Nb3CN2 (Immm), (010) surface, 8.8 Å film | DFT-PBE | density of states within about 0.2 eV of the Fermi energy 0.498 states/eV per atom
InAu2Sc, (110)-cut slab, with a thickness of about 7 Å | DFT-PBEsol (remark: doubtful) | density of states within about 0.2 eV of the Fermi energy 0.639 states/eV per atom
rhombohedral Bi (R-3m), (10-11) surface, 11.3 Å film | BLYP (remark: doubtful) | density of states within about 0.2 eV of the Fermi energy 0.183 states/eV per atom
CeS (Fm-3m) | DFT-PBEsol (remark: doubtful) | density of states within about 0.2 eV of the Fermi energy 2.114 states/eV per atom
zinc blende Sn0.5Ge0.5 | DFT-PBE (remark: doubtful) | density of states within about 0.2 eV of the Fermi energy 0.054 states/eV per atom
HfZrN2 (P4/mmm) | DFT-PBE | density of states within about 0.2 eV of the Fermi energy 0.303 states/eV per atom | ⟨v_F⟩ 10.27 10⁵ m/s
titanium monosilicide (TiSi), (010)-cut slab, with a thickness of about 8 Å | DFT-PBE | density of states within about 0.2 eV of the Fermi energy 0.868 states/eV per atom
RhCo4 (I4/m), (110) surface, 4.0 Å film | DFT-r2SCAN | density of states within about 0.2 eV of the Fermi energy 0.877 states/eV per atom | electron spin polarization in an energy window around E_F -58.36 % | largest local spin magnetic moment μ_spin 2.137 μB
CuAgCo (110) surface (I4mm), thickness t = 3.7 Å | PW91 | density of states within about 0.2 eV of the Fermi energy 0.639 states/eV per atom | electron spin polarization in an energy window around E_F -56.75 % | largest local spin magnetic moment μ_spin 1.854 μB
PdZn (R-3m), (11-20) surface, 5.7 Å film | DFT-PBE | density of states within about 0.2 eV of the Fermi energy 0.447 states/eV per atom
NiCoSi4 (10-10) surface (R-3m), thickness t = 5.4 Å | DFT-r2SCAN | density of states within about 0.2 eV of the Fermi energy 0.403 states/eV per atom
Mo2Nb (P-3m1) | rVV10 | density of states within about 0.2 eV of the Fermi energy 0.550 states/eV per atom
epsilon-titanium(II) oxide (10-10) surface, thickness t = 16.0 Å | DFT-PBE | density of states within about 0.2 eV of the Fermi energy 0.460 states/eV per atom
zinc blende indium monobismuthide | DFT-PBEsol (remark: doubtful) | density of states within about 0.2 eV of the Fermi energy 0.101 states/eV per atom
molybdenum (Mo), (110)-cut slab, with a thickness of about 9 Å | WC | density of states within about 0.2 eV of the Fermi energy 0.969 states/eV per atom
NiHgAl4 (R-3m) | DFT (LDA) | density of states within about 0.2 eV of the Fermi energy 0.315 states/eV per atom
ZrCs2PAs (100) surface (Immm), thickness t = 10.4 Å | DFT-PBE | density of states within about 0.2 eV of the Fermi energy 0.871 states/eV per atom
Ni2CoSi6 (P-3m1) | DFT-r2SCAN | density of states within about 0.2 eV of the Fermi energy 0.135 states/eV per atom
hafnium(IV) telluride (HfTe2) (P-3m1), nanosheet, 1L | DFT (LDA) | density of states within about 0.2 eV of the Fermi energy 0.300 states/eV per atom
BeNi (Pm-3m), (110) surface, 5.5 Å film | DFT-r2SCAN | density of states within about 0.2 eV of the Fermi energy 0.413 states/eV per atom
alpha-argentic fluoride, nanosheet, 1L | PBE+D3 | density of states within about 0.2 eV of the Fermi energy 0.852 states/eV per atom
TiZrHfSe6 (Cm) | DFT (LDA) (remark: doubtful) | density of states within about 0.2 eV of the Fermi energy 0.181 states/eV per atom
CdLi (Fd-3m) | SCAN | density of states within about 0.2 eV of the Fermi energy 0.290 states/eV per atom | ⟨v_F⟩ 11.41 10⁵ m/s
LaPtGe (I41md), (110) surface, 6.1 Å film | DFT-PBEsol | density of states within about 0.2 eV of the Fermi energy 0.719 states/eV per atom